DFT results

At the LDA level, lead tin telluride (Pb₅SnTe₆) (C2/m) (biaxial ε_∥ = +0.75%, (100) plane) shows a calculated band gap of 0.4 eV.
At the HSE level, calcium tantalum oxide (Ca₃Ta₂O₈) (R3̄m) shows a calculated band gap of 5.7 eV.
At the r2SCAN+rVV10 level, zinc indium tin oxide (ZnIn₂SnO₆) (R3) (uniaxially strained by +2.4% along [0001]) shows a calculated band gap of 1.9 eV.
At the optB86b-vdW level, As1 In3 N1 Sb1 (P3m1) (uniaxially strained by -1% along [11̄00]) shows a calculated band gap of 0.0 eV.
According to mBEEF, ordered Zr₀.₅Ti₀.₅V₂Mo₃ (C2/m) has a calculated band gap of 0.0 eV.
According to HSE, the Y-Ir-In compound Y₂Ir₂In (Immm) (biaxial ε_∥ = -3%, (100) plane) has a calculated band gap of 0.0 eV.
According to HSE, the Nb-Sn compound NbSn (P2₁3) has a calculated band gap of 0.0 eV.
According to WC, elpasolite Cs₂KCuF₆ ((111) plane strained biaxially by -2.4%, remaining dimensions unchanged) has a calculated band gap of 1.0 eV.
Measurements on Ta3Rh (A15, Pm-3n) find a band gap of 0 eV (a metal, no gap). At the HSEsol level, the Ta-Rh compound Ta₃Rh (Fm3̄m) shows a calculated band gap of 0.0 eV.
At the mBEEF level, Cl1 F7 Mg4 (Pm) shows a calculated band gap of 5.4 eV.
According to r²SCAN, Sb1 Se2 Te3 (Pm) has a calculated band gap of 0.0 eV.
At the HISS level, the Nb-Rh-Co compound NbRhCo₄ (F4̄3m) shows a calculated band gap of 0.0 eV.